Calculated properties

Within DFT (PBEsol), a (100) slab of Pt2RhZn (space group I4/mmm) (film thickness 3.8 Å) is found to have a density of states within about 0.2 eV of the Fermi level of 1.200 states/eV per atom and a largest spin moment on one atom of 0.000 μB.

Within DFT-LDA, a 2D sheet of Ga4S2SeTe (remark: doubtful) is found to have an electron affinity of 4.25 eV.

The (010) surface of YTaN2O (space group Pmc21) (18.4 Å film) was studied in DFT-LDA, where its ionization potential equals 5.40 eV.

A (010) slab of Ni5Si (space group Cmmm) (film thickness 5.1 Å) was studied in PET-OMat-S (machine-learned potential), where its surface energy equals 2.36 J/m².

ScAgSe2 (space group P212121) was studied in HSE06 hybrid DFT, where its lattice constant a equals 3.998 Å, its lattice constant b equals 6.804 Å, its lattice constant c equals 13.19 Å, its density equals 5.752 g/cm³, its mean distance to the nearest neighbour equals 2.702 Å and its shortest distance between two atoms equals 2.697 Å. In the lab, it shows a density of 5.33 g/cm³ (orthorhombic, AgErSe2 type, X-ray density).

The point defect In_Sn (next to 5 S and 1 Te) in S6SeSn4Te (space group Cm) (on 1 of 8 sublattice sites) was studied in r2SCAN+rVV10, where its net spin moment of the cell equals 1 μB and its largest spin moment on one atom equals 0.329 μB.

Within r2SCAN-L, the point defect W_Ti in tetragonal Mg2O4Ti (on 1 of 4 sublattice sites) is found to have a net spin moment of the cell of 2 μB and a largest spin moment on one atom of 1.215 μB.

Within rVV10, the point defect Se_Ge in orthorhombic CuGeO3 (space group Pmma) (x_Se = 12.5%) (remark: not the ground state) is found to have a net spin moment of the cell of 7.96 μB and a largest spin moment on one atom of 0.645 μB.

A (110) slab of AgCa3In2 (space group P4/mmm) (film thickness 7.8 Å) was studied in HSE06 hybrid DFT, where its calculated band gap equals 0.00 eV.

A (10-10) thin film of Fe3Ga (with a thickness of about 13 Å) was studied in HSE06 hybrid DFT, where its calculated band gap equals 0.00 eV.

Within HSEsol, the (11-20) surface of SnHgS2 (space group P-3m1) (10.9 Å film) (remark: doubtful: it includes the strain energy of another functional's geometry) is found to have a surface energy of 0.35 J/m².

The (110) surface of Rh4CoNi4 (space group I4/mmm) (10.8 Å film) was studied in DFT-LDA, where its work function equals 5.41 eV.